Computed values

formula; space group; system; method; lowest ω_opt(Γ) (< 0 if imaginary) [cm^-1]
zinc-blende ZnSe; F-43m; +0.75% uniaxial strain along [110]; GGA-PBEsol; 207.2